First-principles data

r2SCAN on HSE06 geometries run on HfO2 [Pca21], interstitial H, charge 0, spin 1/2, about C1 symmetry, nucleus: Hf with 7 O at 2.05 to 2.22 Å, 4.6 Å from the atom with the most spin (remark: hardly checked against measurements for such a metal; this charge is never the stable one; the electron may be partly the host's own; the orbital term is left out, and may be large; the isotropic part lacks core polarization) finished: Hf-177 isotropic HFCC = 27.6 MHz, dipolar ¹⁷⁷Hf hyperfine coupling constant T (A∥ = a_iso + 2T) = 0.90 MHz
HSE06 hybrid DFT run on a regular Ga-O bond near the interface of amorphous HfO2 on amorphous InGa3Zn2O8, 2.2 Å into the amorphous InGa3Zn2O8 from interface 1, total charge 0, reaction: Ga-O + HF → Ga-F + H-O (remark: one path at one site in one model; the bonds that change differ from those named; an end point may not be fully relaxed; more than one step, with one saddle converged; the path dips below its start; not checked against measurements) finished: barrier for the forward reaction = 0.79 eV
HSE06 on r2SCAN geometries run on amorphous phase of In-Ga-Zn-O with 5:1:3 cation stoichiometry, O atom (bonded to 3 In; 3.34 Å from the defect) at an O vacancy (charge 0; the missing O was bonded to 4 In; nearest metals In at 1.7 Å, In at 1.9 Å, In at 2.1 Å, In at 2.6 Å and Zn at 3.2 Å) (remark: such values missed their lab check; a learned potential made the glass; it may ionize in a larger cell) finished: C_Q(¹⁷O) = 4.07 MHz
r2SCAN meta-GGA run on amorphous phase of In-Ga-Zn-O with 1:4:1 cation stoichiometry, In atom (bonded to 6 O; 2.58 Å from the defect) at an O vacancy holding two H (charge +2; as one H on metal and a hydroxyl; the missing O was bonded to 1 In and 2 Ga; nearest metals Ga at 1.6 Å, Ga at 2.0 Å, In at 2.6 Å, Ga at 3.2 Å and Ga at 3.3 Å) (remark: such values missed their lab check, which had only other elements; a learned potential made the glass) finished: C_Q (e²qQ/h) of ¹¹⁵In = 231 MHz, η (EFG) = 0.18
binary-encounter-Bethe (BEB) theory on Hartree-Fock orbitals with an ωB97M-V threshold run on gaseous WSF3, name: trifluorosulfidotungsten (remark: not checked against measurements; Hartree-Fock's electronic state may differ from DFT's) finished: Maxwell-averaged electron ionisation rate coefficient ⟨σv⟩ at T_e = 2 eV = 1.9e-16 m³/s, Maxwell-averaged electron ionisation rate coefficient ⟨σv⟩ at T_e = 3 eV = 1.5e-15 m³/s, Maxwell-averaged electron ionisation rate coefficient ⟨σv⟩ at T_e = 5 eV = 1e-14 m³/s, Maxwell-averaged electron ionisation rate coefficient ⟨σv⟩ at T_e = 10 eV = 5.6e-14 m³/s
r2SCAN+rVV10//rev-vdW-DF2 run on C2H6 surface species on a RuAl(100) slab with aluminum termination (remark: the same calculation in rev-vdW-DF2 missed its lab check on binding energies) finished: harmonic ΔG_ads at 200 °C, 10 Pa = 0.71 eV, harmonic ΔG_ads at 300 °C, 10 Pa = 0.89 eV, harmonic ΔG_ads at 400 °C, 10 Pa = 1.07 eV
RPBE + transition-state theory with r2SCAN vibrations run on LaSi2 [I4_1/amd, #141], Si excess of 0.2 at.% (remark: the same calculation in r2SCAN missed its lab check on diffusion in compounds; leaves out a mechanism that could be faster; a lower path may exist) finished: activation energy for net-transport (non-tracer) diffusion of La along the c axis at 300 °C = 2.78 eV, base-10 logarithm of the net-transport diffusion coefficient of lanthanum along [001], as distinct from its tracer value, in cm²/s at 100 °C = -39.4, base-10 logarithm of the net-transport diffusion coefficient of lanthanum along [001], as distinct from its tracer value, in cm²/s at 300 °C = -26.2, base-10 logarithm of the net-transport diffusion coefficient of lanthanum along [001], as distinct from its tracer value, in cm²/s at 400 °C = -22.6
transition-state theory on HSE06-D3(BJ)//r2SCAN+rVV10 run on a-Si3N4 with 4.3 NH2/nm² and 4.3 NH/nm², bis(ethylbenzene)molybdenum adsorbed on a full inhibitor layer of butanal (bound by butanal → C4H8O*; 0.9 per nm²), surface cell area 1.16 nm² (remark: not checked against measurements; crowded by its periodic images; one patch of a glass that a learned potential made; the slab has a lower form; with estimated vibrations) finished: k_B T² d ln k_des/dT for molecular desorption at 250 °C = 1.16 eV, 150 °C rate constant for desorption as the intact molecule, as log10(k/s⁻¹) = 4.7, 250 °C rate constant for desorption as the intact molecule, as log10(k/s⁻¹) = 7.3, 350 °C rate constant for desorption as the intact molecule, as log10(k/s⁻¹) = 9.1
harmonic transition-state theory on rev-vdW-DF2 run on NH2* + O* -> NH* + OH* on Mo (110) (remark: this method missed its lab check on barriers) finished: log10 of the site-normalized forward rate constant in s⁻¹ at unit coverages, 200 °C = 3.7, log10 of the site-normalized forward rate constant in s⁻¹ at unit coverages, 300 °C = 5.3, log10 of the site-normalized forward rate constant in s⁻¹ at unit coverages, 400 °C = 6.4, log10 of the site-normalized backward rate constant in s⁻¹ at unit coverages, 300 °C = 6.7
r2SCAN meta-GGA run on the Σ17 (530)[001] symmetric tilt grain boundary in fcc Cu finished: minimum Cu-Cu distance = 2.28 Å
DFT-LDA run on a bilayer of α-In2Se3-type Ga2Se3 (fourfold side down) in AbBcA AcCbA stacking, sites lettered from the bottom, anions in capitals (remark: not checked against measurements; rough, as the gap is nearly or fully closed) finished: energy relative to AbBcA BaAcB stacking = 69.12 meV per unit cell, vertical separation between the closest atomic planes of neighboring layers = 3.809 Å, ΔV (top vacuum − bottom vacuum) = -2135.3 mV
transition-state theory on HSE06-D3(BJ)//r2SCAN+rVV10 run on Si(001)-(2×1):H at an in-plane strain of −1.5%, reaction Ge (second layer) + Si (top layer) → Ge (top layer) + Si (second layer) (direct exchange between the top two layers; the two bonded atoms swap places directly, with no adatom or vacancy to help), 2.29 nm² supercell (remark: not checked against measurements; a spin crossing wasn't calculated; a structure isn't fully relaxed) finished: log10 k (k in s⁻¹) at 400 °C = -12.5, log10 k (k in s⁻¹) at 600 °C = -6.4, log10 k (k in s⁻¹) at 800 °C = -2.5, log10 k (k in s⁻¹) at 1000 °C = 0.1
DFT (PBEsol) run on L12 Pb3La [Pm-3m, #221], structure optimized with r2SCAN finished: ⟨v_F⟩ = 8.84 ×10⁵ m/s
PBE0-D3(BJ)//ωB97X-D3(BJ) run on gas-phase dissociative electron attachment e⁻ + BCl2(OtBu) → BCl2⁻ + OtBu (remark: not checked against measurements) finished: thermodynamic threshold energy at 0 K = 4.44 eV
r2SCAN ΔSCF on r2SCAN+rVV10 geometries run on α-cristobalite SiO2(101) with 4.9 single silanols per nm², surface O atom (bonded to Si, and to Si of the adsorbate; 0.4 Å below the adsorbate-free surface's top heavy atom) beside the adsorbed product of the step O-Si(nPr)Cl2* + H2O → O-Si(nPr)Cl(OH)* + HCl (earlier: Si(nPr)Cl3 binds at O-H and loses Cl as HCl), coverage 0.61 per nm² (remark: its lab check passed, but had no case like this; the product may have lower forms) finished: O 1s XPS peak position on a binding-energy scale zeroed at the adsorbate-free surface's vacuum level and calibrated with one measured line = 537.84 eV, O 1s CLS relative to the substrate component = -0.14 eV, initial-state component of the O 1s binding energy shift with respect to the substrate line = -0.04 eV, screening component of the substrate-referenced oxygen 1s binding-energy shift = -0.10 eV
scalar-relativistic r2SCAN run on isolated system of one neutral molybdenum atom and one neutral lanthanum atom, most stable electronic state found finished: energy of the HOMO with the atoms 0.35 Å apart = -1.40 eV, energy of the HOMO with the atoms 0.4 Å apart = -3.41 eV, energy of the HOMO with the atoms 0.45 Å apart = -3.94 eV, energy of the HOMO with the atoms 0.5 Å apart = -5.22 eV, energy of the HOMO with the atoms 0.6 Å apart = -4.71 eV, energy of the HOMO with the atoms 0.7 Å apart = -3.13 eV
rev-vdW-DF2 run on hydroxylated α-Al2O3(0001) with a bridging OH density of 15.3 nm⁻², band of the scissor of SiH2 bonded to Cl and O (mixed with the wag of SiH2 bonded to Cl and O; one mode per cell) at the reacting site after the step O-H* + SiH2Cl2 → O-SiH2Cl* + HCl, 1.4 nm² surface cell (remark: not checked against measurements; the product may have lower forms) finished: surface-normal component of the infrared intensity per cell = 71 km/mol
DFT (PBEsol) run on (2×1)-reconstructed Si(100) surface with each dimer capped by one NH2 and one H and all NH2 on the same side of the row, band of the symmetric Mo-O stretch of O bonded to Mo (one mode per cell) at the reacting site after the step N-H* + MoO2Cl2 → N-MoO2Cl* + HCl, 1.2 nm² surface cell (remark: the product may have lower forms) finished: ω_harm = 981 cm-1
r2SCAN meta-GGA run on amorphous phase of In-Ga-Zn-O with 2:1:2 cation stoichiometry, O atom (bonded to 3 In and 1 Zn; 3.65 Å from the defect) at interstitial H (charge -1; as H on metal; nearest metals Zn at 1.7 Å, In at 1.8 Å, In at 2.4 Å, In at 3.1 Å and Zn at 3.6 Å) (remark: such values missed their lab check; a learned potential made the glass; usually not the lowest form at this charge) finished: C_Q(¹⁷O) = 1.23 MHz, η (EFG) = 0.77
rev-vdW-DF2 on r2SCAN+rVV10 geometries run on Nb2O5 in non-crystalline form, one Ar atom, guest in the most stable position of one cell, its centre 2.61 Å from the nearest atom of the empty glass, nearest guest–host pair Ar–O at 2.77 Å (remark: not checked against measurements; a learned potential made the glass) finished: dissolution energy (referenced to the free gas, negative if favorable) = 0.34 eV
r2SCAN-D4//ωB97X-D3(BJ) run on gaseous NiCl2(AsH3), name: (arsine)dichloronickel (remark: not checked against measurements) finished: first vertical ionization energy = 9.15 eV, AIE = 8.79 eV, VEA = 2.16 eV, adiabatic electron affinity (AEA) = 2.36 eV, negative-ion vertical detachment energy = 2.58 eV
RPBE run on Ti [P63/mmc], in shear on (0001) along [2-1-10], other stresses relaxed (remark: in r2SCAN the structure is unstable, or nearly so, even before it's strained; sensitive to the electronic smearing) finished: τ_true at shear strain γ = 1.4% = 0.63 GPa, τ_true at shear strain γ = 3.5% = 1.57 GPa, τ_true at shear strain γ = 7% = 3.01 GPa, τ_true at shear strain γ = 10.5% = 4.18 GPa, τ_true at shear strain γ = 14% = 5.00 GPa, τ_true at shear strain γ = 17.5% = 5.40 GPa
RPBE + transition-state theory with r2SCAN vibrations run on Al adatom on Al-terminated L12 Al3Lu(110), unreconstructed, termination with the lowest surface energy (remark: the same calculation in r2SCAN missed its lab check on pure metals' adatoms; this ideal face wouldn't be stable in equilibrium) finished: base-10 logarithm of the defect diffusion coefficient (cm²/s) across [001] at 300 °C = -7.4
optB88-vdW//rev-vdW-DF2 run on SiH3 surface species on a CoSi2(111) slab with silicon termination (remark: the same calculation in rev-vdW-DF2 missed its lab check) finished: formation energy referenced to gas-phase SiH4 and H2 = -0.81 eV